Computed values

| Formula | Space group | Functional | Remark | Formation energy [eV per atom] |
|---|---|---|---|---|
| tetragonal FeCo2AlC | P4/mmm, No. 123 | HSE06 | doubtful: the run may have ended in a false, metastable or unconverged electronic or spin state | -0.01 |
| monoclinic Mg2Hf2As3P | Pm, No. 6 | r2SCAN | - | -0.97 |
| hexagonal YAgO2 | P6_3/mmc, No. 194 | r2SCAN | - | -2.49 |
| trigonal In3AlAs2Bi2 | P3m1, No. 156 | PET-OMat-S (machine-learned potential) | - | -0.06 |
| Cu3TaS3Te | R3m | SCAN | doubtful: it includes the strain energy of another functional's geometry | -0.62 |
| AgPt2Si | C2/m | MACE-MPA-0 (machine-learned potential) | - | -0.29 |
| trigonal Cs2KBr3 | P-3m1, No. 164 | r2SCAN | - | -2.09 |
| tetragonal Au2ZnSnTe4 | I-42m, No. 121 | r2SCAN | - | -0.19 |